According to MACE-MPA-0 (machine-learned potential), cubic perovskite CaNbO3 has a shear modulus (VRH average) of 65.92 GPa, a modulus of elasticity (Hill average) of 177.4 GPa, a stiffness matrix element C11 of 376.2 GPa, a stiffness matrix element C12 of 99.12 GPa, a stiffness matrix element C44 of 38.05 GPa and a highest Γ-point phonon frequency of the simulation cell of 586.5 cm-1.
According to SevenNet-0 (machine-learned potential), NbMoIr2Co4 in C2 (2 + 2 superlattice) has a shear modulus (VRH average) of 45.03 GPa, a modulus of elasticity (Hill average) of 125.9 GPa, a ν_VRH of 0.398, a longitudinal sound speed in the polycrystalline material of 4.550 km/s, a transverse wave speed c_T in a polycrystalline solid of 1.871 km/s and an elastic-constant Debye temperature T_D of 267.7 K.